orthorhombic Ta$_{3}$NbP$_{4}$ [Imm2]; r²SCAN; lattice parameter along the a axis 3.320 angstrom; cell parameter along the b axis 13.27 angstrom; unit cell dimension c 5.751 angstrom
Ag2HgI4 [I-42m], (101) surface, 5.7 Å film; GAM (remark: doubtful: it includes the strain energy of another functional's geometry); specific surface energy 0.09 J m-2
tetragonal Ca$_{2}$NiAgC [P4/mmm], B on the C site (BC), substitution level 1/6; HSE; mean density of states in a window of roughly ±0.4 eV centred on E$_{F}$ 0.301 states/eV per atom
tetragonal NbAu$_{4}$ (101) surface [I4/mmm], 11.4 Å slab; r2SCAN+SOC; mean density of states in a window of roughly ±0.2 eV centred on E$_{F}$ 0.540 states/eV per atom